{"compound": "Mo4HfC5", "space_group": "No. 87", "method": "r²SCAN", "calculated band gap [eV]": 0.0}
{"compound": "Ni3Cr3C", "space_group": "No. 227", "method": "r²SCAN", "calculated band gap [eV]": 0.0}
{"compound": "LiFe4N4", "space_group": "P21/m", "method": "r²SCAN", "calculated band gap [eV]": 0.0}
{"compound": "Ti3AlTbCa3O12", "space_group": "No. 7", "method": "B3LYP", "remark": "4f levels left out", "calculated band gap [eV]": 4.7}
{"compound": "ordered CuIn0.5Ga0.25Al0.25S2", "space_group": "No. 81", "method": "HSE", "calculated band gap [eV]": 1.9}
{"compound": "zinc silicate-III", "space_group": "No. 62", "method": "r²SCAN", "calculated band gap [eV]": 3.4, "measured": "Zn2SiO4 (willemite, R-3): band gap 5.4 eV"}
{"compound": "Bi8IrO15", "space_group": "P1", "method": "HSE", "calculated band gap [eV]": 1.2}
{"compound": "HgCdSe2", "space_group": "I-42d", "method": "HSE06+D3", "calculated band gap [eV]": 0.7}
{"compound": "PtCa3As2", "space_group": "No. 62", "method": "G0W0 with spin-orbit coupling", "calculated band gap [eV]": 0.5}
{"compound": "TeSe2", "space_group": "No. 40", "method": "HSE", "calculated band gap [eV]": 1.8}
{"compound": "B3P3N8", "space_group": "No. 5", "method": "HSE", "calculated band gap [eV]": 4.3}
{"compound": "rubidium hexafluorogermanate (Rb2GeF6)", "space_group": "No. 71", "method": "r²SCAN", "calculated band gap [eV]": 4.4}
{"compound": "NiCaC", "space_group": "No. 11", "system": "ISPIN = 1", "method": "r²SCAN", "calculated band gap [eV]": 0.0}
{"compound": "Sc2Mn5", "space_group": "C2", "method": "r²SCAN", "calculated band gap [eV]": 0.0}
{"compound": "Cu3Y2As4", "space_group": "No. 99", "method": "r²SCAN+rVV10", "calculated band gap [eV]": 0.0}
{"compound": "Rh5Co3", "space_group": "No. 38", "method": "r²SCAN", "calculated band gap [eV]": 0.0}
{"compound": "CaSr2H6", "space_group": "No. 62", "method": "HSE", "calculated band gap [eV]": 4.1}
{"compound": "NaTcO5As", "space_group": "No. 62", "method": "HSE", "calculated band gap [eV]": 2.8}
{"compound": "CuMnP", "space_group": "No. 62", "method": "HSE", "calculated band gap [eV]": 0.5}
{"compound": "Mg2Sc2O5", "space_group": "P-1", "method": "r²SCAN", "calculated band gap [eV]": 4.7}
{"compound": "niobium(III) oxide (Nb2O3)", "space_group": "No. 167", "method": "HSE", "calculated band gap [eV]": 0.0}
{"compound": "Ni3CoFe4", "space_group": "No. 229", "method": "r²SCAN", "calculated band gap [eV]": 0.0}
{"compound": "Sc2CaRb2Te5", "space_group": "No. 160", "method": "HSE", "calculated band gap [eV]": 0.9}
{"compound": "NbAuMnS4", "space_group": "No. 23", "method": "HSE06+D3", "calculated band gap [eV]": 1.7}
{"compound": "Ba3RhSe5", "space_group": "P-62c", "method": "r²SCAN", "calculated band gap [eV]": 1.3}
{"compound": "ZnGaSnSb3", "space_group": "C2221", "method": "r²SCAN+rVV10", "calculated band gap [eV]": 0.3}
{"compound": "Nb7O8", "space_group": "No. 65", "method": "r²SCANh", "calculated band gap [eV]": 0.0}
{"compound": "MoAl2InO6", "space_group": "No. 164", "method": "r²SCAN", "calculated band gap [eV]": 1.4}
{"compound": "TiLi3RbS4", "space_group": "No. 215", "method": "HSEsol", "calculated band gap [eV]": 3.9}
{"compound": "SiTe2Se2", "space_group": "No. 29", "method": "r²SCAN+rVV10", "calculated band gap [eV]": 0.6}
{"compound": "InCuBi2O6", "space_group": "No. 2", "method": "HSE06+D3", "calculated band gap [eV]": 1.0}
{"compound": "ordered AgHg0.5Zn0.5F2", "space_group": "No. 121", "method": "GW (G0W0 from HSE06)", "calculated band gap [eV]": 3.8}